DFT results

Formula  Symmetry  Case  Functional  Remark  Surface energy σ [J/m2]  experiment
K₁₄(TeSe₂)(PO₄)₄(101̄)  P1  -  r²SCAN  perhaps lowered by a distortion  0.3  -
calcium lanthanum vanadium oxide Ca₂La₃V₃O₁₃  P6₃/m  (101̄0) surface  r²SCAN  perhaps lowered by a distortion  0.8  -
Fr₂SrCdAt₆(101̄)  P2₁/c  -  r2SCAN+rVV10  perhaps lowered by a distortion  0.2  -
GaSbPo2  R-3m  (11-23) surface  r2SCAN+D4  -  0.4  -
bismuth rhodium oxide BiRh₂O₆  Pnnm  (110) surface  r²SCAN  -  0.9  -
intermetallic La₃Pt₂Au₃Bi(303̄1)  P6̄2m  -  PBEsol  perhaps lowered by a distortion  0.9  -
TaNb2N5  Cmc21  (023) surface  r²SCAN  -  1.2  -
Ga2Ge2Te  I41/amd  (112) surface  r²SCAN  -  0.7  -
PCl₅(101)  P4/nmm  -  r2SCAN+rVV10  perhaps lowered by a distortion  0.2  -
1T-MoS2  P-3m1  (10-13) surface  r2SCAN+rVV10  perhaps lowered by a distortion  0.3  -
β-B₂O₃(100)  Cmc2₁  -  r²SCAN  -  0.8  B2O3 (phase not stated): mean surface energy = 0.096 J/m² (solid)
sodium calcium phosphide NaCaP  P4/nmm  (110) surface  r²SCAN  may be polar  0.9  -
intermetallic Mn₃Zn₂Ga(101̄0)  P3̄m1  -  r²SCAN  -  1.5  -
barium chloride BaCl₂  R3̄m  (022̄1) surface  r2SCAN+rVV10  -  0.2  -
intermetallic Mn₂Al₃(321)  P4₁32  -  r²SCAN  -  1.6  -
cubic perovskite BaMoO₃(110)  -  -  r²SCAN  -  1.4  -
Fe4AlGeO8  P213  (100) surface  r²SCAN  -  1.1  -
intermetallic BaPd₅Bi₃(010)  Cmcm  -  r²SCAN  -  0.7  -
intermetallic CaIn(221)  Pm3̄m  -  r²SCAN  perhaps lowered by a distortion  0.8  -
DyMo2Fe10  Immm  (101) surface  r²SCAN  -  2.3  -
cesium cadmium vanadium sulfide Cs₃Cd₂VS₆  C2/c  (131) surface  r2SCAN+rVV10  -  0.3  -
sodium manganese aluminum oxide NaMn₃AlO₈  R3̄m  (011̄2) surface  r²SCAN  -  1.1  -
Cr3Ta7O19  Pm  (100) surface  r²SCAN  may be polar  1.0  -
molybdenum nitride MoN₂  P6̄m2  (0001) surface  r²SCAN  -  2.0  -
intermetallic Fr₄Sr₃CaBi₄(101̄)  Pm  -  r2SCAN+rVV10  -  0.4  -
potassium platinum titanium chloride K₂Pt₃TiCl₁₂  P1̄  (010) surface  r²SCAN  -  0.2  -
TaMn2Fe6  I41/amd  (112) surface  r²SCAN  -  2.4  -
zinc platinum sulfide ZnPtS₂  P4₂/mmc  (102) surface  r²SCAN  -  0.8  -
perovskite ErScO₃(121)  -  -  r²SCAN  -  1.4  -
anti-Ruddlesden–Popper Ba4As2O  I4/mmm  (001) surface  r2SCAN+rVV10  -  0.5  -
manganese cobalt silicide MnCoSi₂  P2₁  (101) surface  r²SCAN  -  1.8  -
copper zinc gallium sulfide CuZnGaS₃  C222  (031) surface  r²SCAN  -  0.6  -